First-principles data

Task: estimate the GGA-PBEsol result for NiCo2Ge3 (#123).
Answer: D(E) averaged from about 0.2 eV below to about 0.2 eV above E_F 0.713 states/eV per atom, spin polarization P close to the Fermi level -40.11 % and maximum site-projected spin moment 0.623 Bohr magnetons

Task: estimate the r²SCAN result for TaTiCo2 (P4/mmm) (-3% uniaxial strain along [001]).
Answer: D(E) averaged from about 0.2 eV below to about 0.2 eV above E_F 1.160 states/eV per atom, mean Fermi velocity ⟨v_F⟩ 3.358 10⁵ m/s, energy relative to the unstrained structure 5.582 meV atom⁻¹ and σ_uniaxial (tensile > 0) -5.615 GPa

Task: estimate the r²SCAN result for AgCo3Ir2 (#156).
Answer: D(E) averaged from about 0.2 eV below to about 0.2 eV above E_F 0.646 states/eV per atom, spin polarization P close to the Fermi level -38.67 % and maximum site-projected spin moment 2.105 Bohr magnetons

Task: estimate the WC result for CdAg4Sc5 (#123).
Answer: D(E) averaged from about 0.2 eV below to about 0.2 eV above E_F 0.904 states/eV per atom

Q: What does DFT-LDA give for Sc5P4Se (Immm) (on the lattice of Sc5As4Se)?
A: The D(E) averaged from about 0.2 eV below to about 0.2 eV above E_F is 0.210 states/eV per atom.

Q: What does DFT-LDA give for CrNi3S4 (P-43m)?
A: The D(E) averaged from about 0.2 eV below to about 0.2 eV above E_F is 1.129 states/eV per atom.

Task: estimate the GGA-PBEsol result for Nd2CoO4 (I4/mmm) (remark: doubtful).
Answer: D(E) averaged from about 0.2 eV below to about 0.2 eV above E_F 2.016 states/eV per atom and spin polarization P close to the Fermi level 67.79 %

Task: estimate the GGA-PBEsol result for Fe4CoNi3 (P4mm) (+3% biaxial strain in the (100) plane) (remark: doubtful).
Answer: D(E) averaged from about 0.2 eV below to about 0.2 eV above E_F 1.019 states/eV per atom, spin polarization P close to the Fermi level -51.08 %, maximum site-projected spin moment 2.561 Bohr magnetons and energy relative to the unstrained structure 23.49 meV atom⁻¹

Q: What does HSE give for Sn2NbS5Se (#156)?
A: The D(E) averaged from about 0.2 eV below to about 0.2 eV above E_F is 0.193 states/eV per atom.

Q: What does HSE give for In3Y2Ce (#123)?
A: The D(E) averaged from about 0.2 eV below to about 0.2 eV above E_F is 0.481 states/eV per atom, the spin polarization P close to the Fermi level is 10.93 % and the maximum site-projected spin moment is 1.195 Bohr magnetons.

Task: estimate the GGA-PBEsol result for Ni3VZr2 (#166).
Answer: D(E) averaged from about 0.2 eV below to about 0.2 eV above E_F 1.297 states/eV per atom

Task: estimate the r²SCAN+D3(BJ) result for AlGa3N2Sb2 (#6).
Answer: D(E) averaged from about 0.2 eV below to about 0.2 eV above E_F 0.152 states/eV per atom

Q: What does mBEEF give for Mg2Ni3Pt3 (#47)?
A: The D(E) averaged from about 0.2 eV below to about 0.2 eV above E_F is 0.561 states/eV per atom, the spin polarization P close to the Fermi level is -50.44 % and the maximum site-projected spin moment is 0.819 Bohr magnetons.

Task: estimate the HSEsol+SOC result for SnLa (#221).
Answer: D(E) averaged from about 0.2 eV below to about 0.2 eV above E_F 1.160 states/eV per atom and mean Fermi velocity ⟨v_F⟩ 4.523 10⁵ m/s

Task: estimate the r²SCAN+SOC result for Ni2NbSi2 (#139).
Answer: D(E) averaged from about 0.2 eV below to about 0.2 eV above E_F 0.524 states/eV per atom

Task: estimate the DFT-LDA result for Y4SiGeTe2 (#65).
Answer: D(E) averaged from about 0.2 eV below to about 0.2 eV above E_F 0.260 states/eV per atom